Calculations on Si at the Al position neighboring the O self-interstitial in α-alumina (charge 0, spin 1/2, about C1 symmetry, nucleus: Al with 6 O at 1.83 to 2.03 Å, 1.85 Å from the atom with the most spin) with HSE06 hybrid DFT (remark: this charge is never the stable one) yield a quadrupole coupling eQVzz/h of ²⁷Al of 9.58 MHz, a field-gradient asymmetry η of 0.87, a net spin on the atom (in its Voronoi cell) of -0.007 electrons, a net s spin on the atom (in its PAW sphere) of -0.002 electrons, a net p spin on the atom (in its PAW sphere) of -0.003 electrons and a net d spin on the atom (in its PAW sphere) of -0.002 electrons.
With LAK on r2SCAN geometries, we obtain for an In atom (neighbours O at 2.05, 2.22, 2.22, 2.23 and 2.60 Å; H at 1.88 Å; nearest metal In at 3.18 Å; 1.88 Å from the defect) at an O vacancy holding one H (charge +1; as H on metal; the missing O was bonded to 3 In and 1 Zn; nearest metals In at 2.1 Å, In at 2.2 Å, In at 2.5 Å, Zn at 2.7 Å and In at 3.6 Å) in amorphous In-Zn oxide (In:Zn = 2:1) (remark: such values missed their lab check, which had only other elements; a learned potential made the glass; includes a lasting rearrangement of the glass) a quadrupole coupling C_Q of ¹¹⁵In of -249 MHz and a field-gradient asymmetry η of 0.36.
Calculations on a single Mn adatom at a B step (with a triangular microfacet) of Rh(111) with DFT (PBEsol) yield an energy at the step's foot relative to the terrace of -0.779 eV.
With RPBE//rev-vdW-DF2, we obtain for Co(tmeda)Cl2* + H* → Co(tmeda)Cl* + HCl* on the Co(0001) surface (tmeda: tetramethylethylenediamine) (remark: this method puts whole depositions too far uphill; a bond is so stretched that an adsorbate may be little more than its pieces; a pose with a barely broken bond is lower) a reaction energy (each species adsorbed separately) of 1.55 eV.
Calculations on an N atom (in C2H6N; bonded to 2 C, and to 2 Al of the surface) of reacted Ta(NMe2)5 (split into C8H24N4Ta (on Al and N) and C2H6N (on Al)) on clean AlN(10-10) (coverage 0.59 per nm²) with PBEsol ΔSCF on r2SCAN+rVV10 geometries (remark: its lab check passed, but had no case like this; other products may be lower) yield a core-level N 1s binding energy (from the vacuum level of the adsorbate-free surface, calibrated to one measured line) of 403.24 eV and a core-level N 1s binding-energy shift (relative to the substrate's own line) of 1.89 eV.
Calculations on adsorbed MoF6 on fluorinated bixbyite-phase In2O3(111) with a bridging F density of 3.4 nm⁻² (coverage 0.56 per nm², reacted: split into MoOF5 (with O from the surface, on In) and F (on In), 1 Mo-F bond opened) with ωB97M-V//r2SCAN+rVV10 (remark: not checked against measurements; other products may be lower) yield a reactive adsorption energy from the gas (negative if exothermic) of -2.89 eV.
Calculations on the reaction O-Fe(C5H5)* + O3 → O-Fe(C5H5O3)* (oxidant's insertion; following O-H* + FeCp2 → O-Fe(C5H5)* + CpH; the grafted Fe is bonded to one O and one OH of the surface) on hydroxylated α-cristobalite SiO2(101) with 4.9 single silanols per nm² (1.63 nm² cell) with RPBE//r2SCAN+rVV10 (remark: not checked against measurements) yield an adsorption energy before reaction (negative if bound) of -0.25 eV, a reaction energy (from the separated reactants to the product) of -0.36 eV and a reaction energy (from the separated reactants to the product, at the best site found) of -0.69 eV.
With HSE06 hybrid DFT, we obtain for N at the O position neighboring Si at the Hf position in hafnium oxide (HfO2) (space group Pca2_1, No. 29) (charge 0, spin 1/2, on the O site with 3 Hf at a mean 2.10 Å, about C1 symmetry, nucleus: O with 1 Si at 1.97 Å and 3 Hf at 2.14 to 2.30 Å, 2.64 Å from the atom with the most spin) (remark: this charge is never the stable one; the electron may be partly the host's own) a net p spin on the atom (in its PAW sphere) of 0.018 electrons.
Calculations on an In atom (bonded to 5 O at 2.07 to 2.24 Å) in non-crystalline In–Ga–Zn oxide with [In]:[Ga]:[Zn] = 5:1:6 (defect-free, quenched sample 6) with r2SCAN with semicore states (remark: such values missed their lab check, which had only other elements; a learned potential made the glass) yield a quadrupole coupling C_Q of ¹¹⁵In of -164 MHz.
With LAK on r2SCAN geometries, we obtain for an O atom (bonded to 1 Ga and 3 Zn; 3.02 Å from the defect) at an O vacancy holding one H (charge -1; as H on metal; the missing O was bonded to 2 Ga and 2 Zn; nearest metals Ga at 1.8 Å, Zn at 2.2 Å, Ga at 2.4 Å, Zn at 3.3 Å and Ga at 3.6 Å) in non-crystalline In–Ga–Zn oxide with [In]:[Ga]:[Zn] = 1:3:2 (remark: such values missed their lab check; a learned potential made the glass; metals trap two of the electrons, and in HSE06 such forms are almost never as stable as charge +1) a quadrupole coupling C_Q of ¹⁷O of 2.43 MHz.
With optB88-vdW//rev-vdW-DF2, we obtain for the reaction SiH2I2* → SiH2I* + I* on Si-terminated IrSi(011) (axes b < a < c) precovered with 2.5 CH2CHCH2 per nm² (1.57 nm² cell) (remark: the same calculation in rev-vdW-DF2 missed its lab check on clean surfaces' barriers; it may split as it lands; the saddle is mainly another motion than the bond's breaking) an activation barrier from the adsorbed reactant of 0.80 eV.
With optB86b-vdW on r2SCAN geometries, we obtain for vacancy-mediated migration of Y in purple plague (AuAl2) (space group Fm-3m, No. 225) (on Al's site, paired with a vacancy of Al, rich limits set by the pure elements or spontaneous vacancies, ignoring other compounds) (remark: the same calculation in r2SCAN missed its lab check; may not be converged with the cell's size; diffusion in real samples may be far faster) an activation energy of diffusion with equilibrium vacancies (Au-rich) of 1.48 eV and an activation energy of diffusion with equilibrium vacancies (Al-rich) of 2.14 eV.
Calculations on Ge at the Y position neighboring Ge at the Y position in cubic yttrium oxide (in its lowest form at each charge) with HSE06 hybrid DFT (remark: it may have changed its form; not checked against measurements) yield a change in formation energy at +2% biaxial strain in the (001) plane in the most favourable orientation (charge -2, Fermi level at the valence band top) of -468 meV.
With PBE0-D3(BJ)//ωB97X-D3(BJ), we obtain for the gas-phase oxidative addition Rh(Me-amd)(CO)2 + Si2H6 → Rh(Me-amd)(SiH3)2(CO)2 (Me-amd: N,N'-dimethylacetamidinate) (remark: the same calculation in ωB97M-V missed its lab check on activation energies) an activation enthalpy at 298 K (from separated reactants, singlet path) of 36.0 kJ/mol.
Calculations on a shorted thin-film capacitor of wurtzite-structured Al0.67Sc0.33N(0001) with Ti-terminated TiN(111) as top and bottom electrodes (8 cation planes thick, ordered alloy with zigzag chains of the rarer cation, rock-salt TiN strained to fit the film, abrupt single-domain model, with 1/3 H added for each outermost cation at its top interface, at the top electrode) with TASK on r2SCAN+rVV10 geometries (remark: the same calculation in r2SCAN+rVV10 missed its lab check; the electrode is strained by up to 5.6%; includes any change in the interface's bonding) yield a change in the electron barrier on polarization switching (pointing away from the electrode minus toward it) of -0.75 eV.
Calculations on a Zn atom (bonded to 4 O and 1 H; to 4 O without the defect; 2.15 Å from the defect) at an O vacancy with one H 3.9 Å away (charge -1; as H on metal; the missing O was bonded to 2 Ga and 2 Zn; the metals nearest to the vacant site are Ga at 1.4 Å, Ga at 1.7 Å, Ga at 2.1 Å, Ga at 3.0 Å and Ga at 3.6 Å) in non-crystalline Ga-Zn oxide of metal composition Ga:Zn = 5:1 with HSE06 on r2SCAN geometries (remark: such values missed their lab check; a learned potential made the glass; metals trap two of the electrons) yield a quadrupole coupling C_Q of ⁶⁷Zn of 26.5 MHz.